DFT results

compound, system, functional, remark, result
perovskite BaTiO3 with 1 In for Ti and 1 Ta for Ti in 8 formula units, "lowest arrangement found, stress-free, space group Cm", DD-PBE0 on r²SCAN+rVV10 geometries, not checked against measurements, theoretical bandgap energy 3.8 eV
the reaction cyclo[CH(SiH3)CHCHCHCH]* → cyclo[CH(SiH2)CHCHCHCH]* + H* on Si/Ti-terminated Ti5Si3(0001), -, optB88-vdW//rev-vdW-DF2, the same calculation in rev-vdW-DF2 missed its lab check; the program warned about an electronic state; it probably has a faster way to split, activation energy from the adsorbed reactant 0.38 eV; ETS relative to the gas-phase reactant -2.20 eV